r2SCAN+D3(BJ) gives the point defect Lu_Pt (site 2 of 3) in tetragonal Pt3Al (P4/mbm, no. 127) (substitution level 1/24) a DOS within ~0.4 eV of E_F of 0.412 states/eV per atom. PBEsol gives the point defect Lu_Y (site 2 of 4) in orthorhombic Y4CuSn8 (Pmm2, no. 25) (substitution level 1/8) (remark: doubtful) a DOS within ~0.4 eV of E_F of 0.367 states/eV per atom. LDA predicts that Mn substituting for Ni in RuNi2Ga3 (P4/mmm) (1 in 8) has a DOS within ~0.4 eV of E_F of 0.467 states/eV per atom, a spin polarization ratio near the Fermi energy of -4.63 %, a total spin moment per cell of 2.271 μB and a maximum site-projected spin moment of 2.361 μB. r2SCAN+SOC predicts that the point defect Sr_La (15-fold site) in orthorhombic La3Cu (Pnma, no. 62) (substitution level 1/24) has a DOS within ~0.4 eV of E_F of 1.182 states/eV per atom. WC gives triclinic Nb2NiS4 (P-1, no. 2) a DOS within ~0.4 eV of E_F of 0.673 states/eV per atom. r2SCAN gives Ti3Te (P1) a DOS within ~0.4 eV of E_F of 0.813 states/eV per atom. PBEsol predicts that the point defect B_C (site 6 of 6) in trigonal HfNb7Al2C6 (P3m1, no. 156) (dopant: B, 16.7%) has a DOS within ~0.4 eV of E_F of 0.253 states/eV per atom. PBEsol gives the point defect V_Hf× in rhombohedral ScHf2Fe9 (R-3m, no. 166) (36-atom supercell) (remark: doubtful: it relaxed to a cell whose proportions differ from the given one's by over 8%) a DOS within ~0.4 eV of E_F of 1.033 states/eV per atom, a spin polarization ratio near the Fermi energy of -3.87 %, a total spin moment per cell of 39.36 μB and a maximum site-projected spin moment of 1.893 μB. HISS predicts that the point defect V_Ga× (site 2 of 3) in tetragonal MgLa2Au3Ga4 (P-4m2, no. 115) (30-atom supercell) has a DOS within ~0.4 eV of E_F of 0.418 states/eV per atom. vdW-DF3-opt2 gives the point defect Sb_Bi in tetragonal BaPd4Bi2 (P4_2/mnm, no. 136) (substitution level 1/8) a DOS within ~0.4 eV of E_F of 0.568 states/eV per atom. HSE06 gives a vanadium substitutional on titanium in tetragonal Ti2In (I4/mmm, no. 139) (substitution level 1/18) (remark: doubtful: the cells may be in different spin or electronic states, so their differences needn't come from the stated change) a DOS within ~0.4 eV of E_F of 0.405 states/eV per atom. HSE03 predicts that Tl substituting for In in Mg6InSn (P4/mmm) (1 in 8) (remark: doubtful) has a DOS within ~0.4 eV of E_F of 0.401 states/eV per atom. PBEsol gives PtAuAg2 (Pmm2) a DOS within ~0.4 eV of E_F of 0.384 states/eV per atom. r2SCAN+rVV10 predicts that the point defect Zn_Si (site 3 of 3) in monoclinic ordered PdGe0.25Si0.75 (Pm, no. 6) (substitution level 1/12) has a DOS within ~0.4 eV of E_F of 0.243 states/eV per atom. r2SCAN gives Ba3Mg2In7 (R-3m) a DOS within ~0.4 eV of E_F of 0.432 states/eV per atom. PBEsol predicts that a neutral B interstitial in VRuMo2O10 (P4) (28-atom cell) has a DOS within ~0.4 eV of E_F of 0.312 states/eV per atom, a spin polarization ratio near the Fermi energy of 40.64 %, a total spin moment per cell of 2.639 μB and a maximum site-projected spin moment of 0.946 μB. LDA (VWN) predicts that C40 TaSi2 (P6_422, no. 181) has a DOS within ~0.4 eV of E_F of 0.297 states/eV per atom. vdW-DF-cx predicts that the point defect V_Cl× (site 2 of 2) in tetragonal Cs2IrFCl5 (I4mm, no. 107) (36-atom supercell) has a DOS within ~0.4 eV of E_F of 0.666 states/eV per atom, a spin polarization ratio near the Fermi energy of -27.69 %, a total spin moment per cell of 2.997 μB and a maximum site-projected spin moment of 0.537 μB. r2SCAN+SOC predicts that LaMnAl3 (Pm-3m) has a DOS within ~0.4 eV of E_F of 0.329 states/eV per atom. rev-vdW-DF2 predicts that Br substituting for S (site 2 of 3) in SnPtS3Te (P3m1) (1 in 12) has a DOS within ~0.4 eV of E_F of 0.434 states/eV per atom. HSE06 gives the point defect Cr_W in triclinic WTi2VC4 (P-1, no. 2) (substitution level 1/4) a DOS within ~0.4 eV of E_F of 0.253 states/eV per atom, a spin polarization ratio near the Fermi energy of -4.12 %, a total spin moment per cell of 3.611 μB and a maximum site-projected spin moment of 2.343 μB. r2SCAN gives tetragonal Ba2LaRuS5O (I4mm, no. 107) (remark: not the ground state) a DOS within ~0.4 eV of E_F of 0.398 states/eV per atom, a spin polarization ratio near the Fermi energy of -18.12 % and a maximum site-projected spin moment of 1.494 μB. LDA gives tetragonal ordered La4As2.5P0.5 (I-4, no. 82) a DOS within ~0.4 eV of E_F of 0.868 states/eV per atom. PBEsol gives rhombohedral Ba7SrIr2S12 (R32, no. 155) (remark: doubtful: the average over energy may be far from the value at the Fermi level itself, and can even change the other way) a DOS within ~0.4 eV of E_F of 0.559 states/eV per atom.